DFT results

PET-OMat-S (machine-learned potential) gives a neutral C-site vacancy (next to 6 Ti) in trigonal Ti3NbAl2C2 (space group P3m1) (32-site supercell, all Δμ = 0 relative to the elemental phases) a formation energy E_f of 2.94 eV.
SevenNet-0 (machine-learned potential) gives a neutral Zr-on-Hf antisite defect in tetragonal ordered Hf0.5Zr0.5O2 (space group I41/a) (24-site supercell, all Δμ = 0 relative to the elemental phases) a formation energy E_f of 0.62 eV.
Experimentally, Al (Fm-3m) has a vacancy formation energy of 0.7 eV. PBE predicts that a neutral vacancy in hcp Al (space group P63/mmc) (36-site supercell, all Δμ = 0 relative to the elemental phases) (remark: doubtful: it includes the strain energy of another functional's geometry) has a formation energy E_f of 0.66 eV.
PET-OMat-S (machine-learned potential) gives a neutral In-on-Ga antisite (site 1 of 3) in In2Ga3AlN6 (space group Pm) (24-atom cell, from the pure elements) a formation energy E_f of 1.29 eV.
PBE gives a neutral Si-on-N antisite defect (site 2 of 4) in monoclinic MgZnSi2N4 (space group P21) (32-site supercell, all Δμ = 0 relative to the elemental phases) a formation energy E_f of 6.06 eV.
PBEsol predicts that a neutral Y vacancy (site 1 of 2) in Y3Sc2InN6 (space group P2/m) (24-atom cell, from the pure elements) has a formation energy E_f of 9.20 eV.
PBEsol predicts that a neutral Pt-on-Si antisite defect in orthorhombic Pt2Pd2GeSi (space group Pmmm) (24-site supercell, all Δμ = 0 relative to the elemental phases) has a formation energy E_f of 3.49 eV.
PBE+D3(BJ) predicts that a neutral Se-site vacancy in NaCl-type SrSe (32-atom supercell, Se-rich conditions) (remark: doubtful: it includes the strain energy of another functional's geometry) has a formation energy E_f of 4.81 eV.